First-principles data

PBE0-D3(BJ) gives the gas-phase reaction SbMe2(NEt2) → SbMe2 + NEt2 (remark: not checked against measurements) a BDE at 298 K of 204.2 kJ mol⁻¹ and an entropy change of the reaction at 298 K and 1 bar of 184 J/(mol K).

B2GP-PLYP-D3(BJ)//ωB97X-D3(BJ) predicts that gaseous Nb(OH)2 (name: dihydroxoniobium) (remark: not checked against measurements) has a vertical ionization potential of 7.11 eV and an adiabatic IE of 7.05 eV.

r2SCAN gives Cl substituting for Si at the coincidence interface of Si-terminated CoSi2(111) with N-terminated wurtzite AlN(000-1) (A = 1.10 nm² per solute, coincidence lattice of 9:13 surface meshes, azimuthal rotation 13.9°, AlN strained by 0.7% and 0.7%) (remark: not checked against measurements; an idealized interface, with no sites tried inside the AlN; may not be fully relaxed) a minimum segregation energy over all sites, relative to a substitutional site in bulk CoSi2 (negative if bound) of -2.00 eV.

r2SCAN predicts that C2/m β-Ga2O3 with 2.78% I-for-O substitution (1.6×10²¹ dopants per cm³) (periodic array of neutral dopants, site beside 3 Ga (1 of them tetrahedral), at the undoped r2SCAN lattice, no spin-orbit coupling) (remark: not checked against measurements; forms that distort the whole host were lower; the Fermi level is uncertain) has a Fermi level relative to the conduction band minimum of 1.366 eV.

HSE06 gives W substituting for B (W_B) in boron nitride in F-43m (+1 charge state with 2 unpaired e⁻) (remark: from a small supercell, whose images affect the defect strongly) a W-N bond length (4 nearest N atoms) of 1.86 angstrom and a longitudinal force constant Φ_L(W–N) for the 4 N atoms nearest to W of 31.8 eV/Å².

optB88-vdW//rev-vdW-DF2 predicts that the reaction Ir(acac)3* → Ir(CH3C(O)CC(CH3)O)(acac)2* + H* on Ir(111) precovered with 15.5 Si per nm² (1.61 nm² cell, acac: acetylacetonate) (remark: the same calculation in rev-vdW-DF2 missed its lab check on clean surfaces' barriers) has a barrier height from the adsorbed reactant to the transition state of 0.61 eV and a transition-state energy referenced to the vapour-phase reactant of -0.27 eV.

HSE06 predicts that Ag substituting for Ga (Ag_Ga) in IGZO in P2/m (cations ordered, energetically most favourable configuration at each charge) (remark: not checked against measurements) has an algebraically smallest eigenvalue of P_ij, the elastic dipole tensor, in the 0 charge state (positive if the crystal expands) of 3.9 eV, a P_2 (q = 0), elastic dipole tensor eigenvalue with P_1 ≤ P_2 ≤ P_3 (positive for expansion) of 9.8 eV and a P_1 in the 0 charge state (elastic dipole principal values ordered P_1 ≥ P_2 ≥ P_3, positive for dilatation of the crystal) of 11.2 eV.

r2SCAN on HSE06 geometries gives Fe in an interstitial position (Fe_i) in monoclinic hafnium oxide in P21/c (charge +2, spin 2, about Ci symmetry, nucleus: O with 4 Hf at 2.17 to 2.28 Å, 2.57 Å from the atom with the most spin, mean of 2 alike) a spin-up minus spin-down electron count in the atom's Voronoi cell of 0.028 electrons.

r2SCAN+rVV10 predicts that polar orthorhombic (Pca21) HfO2 with B on 12.5% of the cation sites and compensating vacancies on 3.12% of the O sites (fully relaxed, single Hf28B4O62 SQS) (remark: not checked against measurements) has an ε_∞ (mean) of 4.40.

HSE06 on r2SCAN geometries gives a Ga atom (neighbours O at 1.86, 1.86, 1.95 and 1.98 Å; nearest metal Ga at 2.81 Å; 1.9 Å from the defect) at an O vacancy (charge +1; the missing O was bonded to 3 Ga; nearest metals Ga at 1.8 Å, Ga at 1.9 Å, Ga at 2.7 Å, Ga at 3.4 Å and Zn at 3.4 Å) in amorphous GaZnO_x (Ga/Zn = 2/1) (remark: not checked against measurements; a learned potential made the glass; this method's Ga and In couplings were 30 to 70% too small in two measured radicals; the isotropic part lacks core polarization; this form is never the stable one in HSE06) an a_iso for ⁶⁹Ga of 1093 MHz, a ⁶⁹Ga principal HFCC (smallest in magnitude) of 1055 MHz, an intermediate-magnitude principal value of the ⁶⁹Ga hyperfine tensor of 1058 MHz and a ⁶⁹Ga hyperfine coupling A_zz (largest-magnitude principal value) of 1166 MHz.

r2SCAN+rVV10 predicts that the reaction SiH3(NSi2H6) → SiH2(NSi2H6)* + H* on clean Cu(111) surface (0.88 nm² supercell) (remark: not checked against measurements) has a reaction energy from the separated reactants to the adsorbed products, with the surface annealed of -1.83 eV.

r2SCAN + Kubo-Greenwood on PBEsol geometries gives a random distribution of Al on the Ca sublattice of Al2Ca in Fd-3m (mean over directions with stationary atoms, defect-to-lattice-site ratio 5.9:100, or 18% of the calcium positions) (remark: not checked against measurements) a ρ_0 of 32.5 uOhm cm and a residual resistivity per unit defect concentration of 5.5 μΩ cm per % of sites.